Simulation summary

Task: estimate the ωB97M-V//ωB97X-D3(BJ) result for the gas-phase abstraction Ga(C2H5)3 + H → Ga(CH3CH)(C2H5)2 + H2.
Answer: molar reaction enthalpy ΔrH at T = 298 K -40.1 kJ/mol, Gibbs free energy of the products relative to the reactants at 100 °C and 1 bar -50.2 kJ/mol, Gibbs free energy of the products relative to the reactants at 200 °C and 1 bar -53.2 kJ/mol, Gibbs free energy of the products relative to the reactants at 300 °C and 1 bar -56.3 kJ/mol and Gibbs free energy of the products relative to the reactants at 400 °C and 1 bar -59.4 kJ/mol

Q: What does r2SCAN-D4//ωB97X-D3(BJ) give for the gas-phase reaction CH3CH2OH + SiH(NH2)3 → H2 + Si(NH2)3(OCH2CH3) (second reactant: a molecular model of a hydride on nitride; surface modeled: silicon nitride) (remark: not checked against measurements)?
A: The molar reaction enthalpy ΔrH at T = 298 K is -116.7 kJ/mol.

Task: estimate the r2SCAN-D4//PBE0-D3(BJ) result for the gas-phase reaction SeH(SiMe3) → Se + SiHMe3 (remark: not checked against measurements).
Answer: ΔH(298 K) of reaction 274.0 kJ/mol

Q: What does PBE0-D3(BJ) give for the gas-phase reaction Si3H8 → SiH(SiH3) + SiH4?
A: The ΔH(298 K) of reaction is 247.0 kJ/mol and the entropy of reaction at 298 K and 1 bar is 147 J/(mol K).

Task: estimate the ωB97M-V//PBE0-D3(BJ) result for the gas-phase reaction InEt2(hmds) + NH3 → InEt(NH2)(hmds) + C2H6 (hmds: bis(trimethylsilyl)amido) (remark: not checked against measurements).
Answer: ΔH(298 K) of reaction -36.9 kJ/mol, ΔG_rxn at 298 K and 1 bar -39 kJ/mol, ΔG_rxn at 500 K and 1 bar -42 kJ/mol and ΔG_rxn at 700 K and 1 bar -45 kJ/mol

Task: estimate the ωB97M-V//PBE0-D3(BJ) result for the gas-phase reaction Ga(OtBu)3 → Ga(OH)(OtBu)2 + Me2C=CH2 (remark: not checked against measurements).
Answer: ΔH(298 K) of reaction 64.9 kJ/mol, ΔG_rxn at 298 K and 1 bar 5 kJ/mol, ΔG_rxn at 500 K and 1 bar -38 kJ/mol and ΔG_rxn at 700 K and 1 bar -81 kJ/mol

Task: estimate the PBE0-D3(BJ)//ωB97X-D3(BJ) result for the gas-phase reaction MoCl5 + cyclo[NHSiH2NHSiH2] → Mo(cyclo[NSiH2NHSiH2])Cl4 + HCl (second reactant: a molecular model of a silazane ring of two Si; surface modeled: silicon nitride) (remark: not checked against measurements; a structure keeps a stray imaginary mode).
Answer: molar reaction enthalpy ΔrH at T = 298 K -47.7 kJ/mol

Q: What does optB88-vdW//PBE0-D3(BJ) give for the gas-phase reaction Ru(acac)3 → Ru(acac)2 + acac (acac: acetylacetonate) (remark: not checked against measurements)?
A: The enthalpy change for the reaction at 298 K is 338.6 kJ/mol.

Q: What does r2SCAN-D4//PBE0-D3(BJ) give for the gas-phase reaction PH2(SiH3) → PH + SiH4 (remark: not checked against measurements)?
A: The ΔH(298 K) of reaction is 234.5 kJ/mol.

Task: estimate the ωB97M(2)//PBE0-D3(BJ) result for the gas-phase reaction Pt(MeCp)Me3 + NH3 → Pt(MeCp)Me2(NH2) + CH4 (remark: not checked against measurements).
Answer: ΔH(298 K) of reaction 20.8 kJ/mol

Q: What does ωB97M-V//PBE0-D3(BJ) give for the gas-phase reaction SeH(NMe2) → Se + HNMe2 (remark: not checked against measurements)?
A: The ΔH(298 K) of reaction is 120.8 kJ/mol, the ΔG_rxn at 298 K and 1 bar is 82 kJ/mol, the ΔG_rxn at 500 K and 1 bar is 57 kJ/mol and the ΔG_rxn at 700 K and 1 bar is 32 kJ/mol.

Q: What does optB88-vdW//PBE0-D3(BJ) give for the gas-phase reaction Al(CH3CH(CH2)CH3)Cl2 → AlHCl2 + CH3C(CH2)CH3 (remark: the same calculation in ωB97M-V missed its lab check)?
A: The enthalpy change for the reaction at 298 K is 101.1 kJ/mol.

Q: What does ωB97M-V//ωB97X-D3(BJ) give for the gas-phase silylation MoO2Br2 + SiH2Cl2 → MoO2(SiHCl2)Br + HBr (remark: not checked against measurements; a species has a lower, rearranged form)?
A: The molar reaction enthalpy ΔrH at T = 298 K is 114.9 kJ/mol, the Gibbs free energy of the products relative to the reactants at 100 °C and 1 bar is 119.0 kJ/mol, the Gibbs free energy of the products relative to the reactants at 200 °C and 1 bar is 121.0 kJ/mol, the Gibbs free energy of the products relative to the reactants at 300 °C and 1 bar is 122.9 kJ/mol and the Gibbs free energy of the products relative to the reactants at 400 °C and 1 bar is 124.9 kJ/mol.

Task: estimate the ωB97M(2)//PBE0-D3(BJ) result for the gas-phase reaction AlH2(OMe) → AlH + MeOH (remark: not checked against measurements).
Answer: ΔH(298 K) of reaction 249.7 kJ/mol

Q: What does ωB97M-V//ωB97X-D3(BJ) give for the gas-phase protolysis WH2Cp2 + HI → WHCp2I + H2 (remark: this method missed its lab check on transition metals' reaction enthalpies)?
A: The molar reaction enthalpy ΔrH at T = 298 K is -73.6 kJ/mol, the Gibbs free energy of the products relative to the reactants at 100 °C and 1 bar is -63.6 kJ/mol, the Gibbs free energy of the products relative to the reactants at 200 °C and 1 bar is -60.9 kJ/mol, the Gibbs free energy of the products relative to the reactants at 300 °C and 1 bar is -58.3 kJ/mol and the Gibbs free energy of the products relative to the reactants at 400 °C and 1 bar is -55.8 kJ/mol.

Task: estimate the PBE0-D3(BJ)//ωB97X-D3(BJ) result for the gas-phase oxidative addition of SiH4 to RhCl(CO) to form RhH(SiH3)Cl(CO) (remark: the same calculation in ωB97M-V missed its lab check on transition metals' reaction enthalpies).
Answer: molar reaction enthalpy ΔrH at T = 298 K -175.2 kJ/mol

Q: What does ωB97M(2)//PBE0-D3(BJ) give for the gas-phase reaction GeEt4 → GeHEt3 + C2H4 (remark: not checked against measurements)?
A: The ΔH(298 K) of reaction is 118.7 kJ/mol.

Task: estimate the ωB97M-V//ωB97X-D3(BJ) result for the gas-phase abstraction VOCl3 + H → VOCl2 + HCl (remark: this method missed its lab check on transition metals' reaction enthalpies).
Answer: molar reaction enthalpy ΔrH at T = 298 K -143.2 kJ/mol, Gibbs free energy of the products relative to the reactants at 100 °C and 1 bar -164.3 kJ/mol, Gibbs free energy of the products relative to the reactants at 200 °C and 1 bar -169.3 kJ/mol, Gibbs free energy of the products relative to the reactants at 300 °C and 1 bar -173.9 kJ/mol and Gibbs free energy of the products relative to the reactants at 400 °C and 1 bar -178.3 kJ/mol

Task: estimate the CCSD(T)//PBE0-D3(BJ) result for the gas-phase reaction AlEt3 + NH3 → AlEt2(NH2) + C2H6 (remark: not checked against measurements).
Answer: ΔH(298 K) of reaction -112.4 kJ/mol

Task: estimate the PBE0-D3(BJ) result for the gas-phase reaction Ir(MeCp)(CO)2 + NH3 → Ir(NH2)(CO)2 + MeCpH (remark: not checked against measurements).
Answer: ΔH(298 K) of reaction 153.6 kJ/mol and entropy of reaction at 298 K and 1 bar 28 J/(mol K)

Task: estimate the CCSD(T)//PBE0-D3(BJ) result for the gas-phase reaction Rh(iPr-amd)(C2H4)2 + H2 → RhH(C2H4)2 + HiPr-amd (iPr-amd: N,N'-diisopropylacetamidinato) (remark: not checked against measurements).
Answer: ΔH(298 K) of reaction 103.0 kJ/mol

Q: What does r2SCAN-D4//ωB97X-D3(BJ) give for the gas-phase protolysis Ir(C2H4)2Cp + CH3OH → Ir(C2H4)2(CH3O) + CpH (remark: the same calculation in ωB97M-V missed its lab check on transition metals' reaction enthalpies)?
A: The molar reaction enthalpy ΔrH at T = 298 K is 173.8 kJ/mol.

Task: estimate the r2SCAN-D4//PBE0-D3(BJ) result for the gas-phase reaction B(vinyl)Cl2 → BHCl2 + C2H2 (remark: not checked against measurements).
Answer: ΔH(298 K) of reaction 218.2 kJ/mol

Task: estimate the RPBE//PBE0-D3(BJ) result for the gas-phase reaction SiH3N(C(CH3)(NCH(CH3)2))(CH(CH3)2) → HiPr-amd + SiH2 (HiPr-amd: N,N'-diisopropylacetamidine) (remark: not checked against measurements).
Answer: enthalpy change for the reaction at 298 K 228.2 kJ/mol

Task: estimate the PBE0-D3(BJ) result for the gas-phase reaction NbH(OEt)4 → Nb(OEt)3 + EtOH (remark: not checked against measurements).
Answer: ΔH(298 K) of reaction 218.4 kJ/mol and entropy of reaction at 298 K and 1 bar 202 J/(mol K)

Q: What does PBE0-D3(BJ)//ωB97X-D3(BJ) give for the formation of Ir(SiCl2F)F5 from IrF6 and SiCl2 via gas-phase insertion (remark: the same calculation in ωB97M-V missed its lab check on transition metals' reaction enthalpies; a species has a lower, rearranged form; strong spin-orbit coupling is left out)?
A: The molar reaction enthalpy ΔrH at T = 298 K is -317.9 kJ/mol.

Task: estimate the ωB97M-V//ωB97X-D3(BJ) result for the gas-phase ligand exchange SiH2Cl2 + AlI3 → SiHCl2I + AlHI2 (remark: not checked against measurements).
Answer: molar reaction enthalpy ΔrH at T = 298 K 62.3 kJ/mol, Gibbs free energy of the products relative to the reactants at 100 °C and 1 bar 55.9 kJ/mol, Gibbs free energy of the products relative to the reactants at 200 °C and 1 bar 53.8 kJ/mol, Gibbs free energy of the products relative to the reactants at 300 °C and 1 bar 51.4 kJ/mol and Gibbs free energy of the products relative to the reactants at 400 °C and 1 bar 49.0 kJ/mol

Task: estimate the r2SCAN-D4//ωB97X-D3(BJ) result for the exchange reaction Co(CH2CHCH2)(CO)3(g) + AlCl3(g) → CoCl(CO)3(g) + Al(CH2CHCH2)Cl2(g) (remark: not checked against measurements).
Answer: molar reaction enthalpy ΔrH at T = 298 K 128.7 kJ/mol

Task: estimate the PBE0-D3(BJ)//ωB97X-D3(BJ) result for the gas-phase reaction RuCp2 + Si(OH)(NH2)3 → Ru(OSi(NH2)3)Cp + CpH (second reactant: a molecular model of a silanol on nitride; surface modeled: silicon nitride) (remark: not checked against measurements; the new group bends back onto the metal, which a surface may not allow).
Answer: molar reaction enthalpy ΔrH at T = 298 K 204.1 kJ/mol

Task: estimate the ωB97M(2)//PBE0-D3(BJ) result for the gas-phase reaction ZnH(OEt) → ZnH(OH) + C2H4 (remark: not checked against measurements).
Answer: ΔH(298 K) of reaction 49.8 kJ/mol

Task: estimate the CCSD(T)//PBE0-D3(BJ) result for the gas-phase reaction SiCl3OCH3 → SiHCl3 + HCHO.
Answer: enthalpy change for the reaction at 298 K 197.0 kJ/mol

Q: What does ωB97M(2)//PBE0-D3(BJ) give for the gas-phase reaction TaI5 + H2 → TaHI4 + HI (remark: not checked against measurements)?
A: The ΔH(298 K) of reaction is 97.1 kJ/mol.